tetragonal Al5CoNb (P4/mmm)
functional: r2SCAN
density of states within about 0.4 eV of the Fermi level: 0.451 states/eV per atom

Y2Ni2Ga (Immm), (100) surface, 4.1 Å film
functional: HSE12s
calculated band gap: 0.00 eV

trigonal Al3Hf3NiPt2 (P31m)
functional: rSCAN
density of states within about 0.4 eV of the Fermi level: 0.325 states/eV per atom

Cs2NaTiBr6 (Fm-3m), (110) surface, 7.7 Å film
functional: HSE06
remark: doubtful
electron affinity: 3.37 eV

cubic Laves phase Co2Ti, yttrium at the titanium position, substitution level 1/8
functional: PBEsol
substitution energy: 0.81 eV

cubic MgZn2Zr (Fm-3m), (110) face, 20.7 Å thick film
functional: HSE06
calculated band gap: 0.00 eV

trigonal Cd2Se3Zn (P3m1), silver at the cadmium position (site 2 of 2), substitution level 1/8
functional: HSE06
remark: doubtful: it includes the strain energy of another functional's geometry
substitution energy: 2.08 eV

ScHf2NiCu2Al3 (Amm2), (010) surface, 16.7 Å film
functional: HSE06
remark: doubtful: it includes the strain energy of another functional's geometry
surface energy: 2.20 J/m²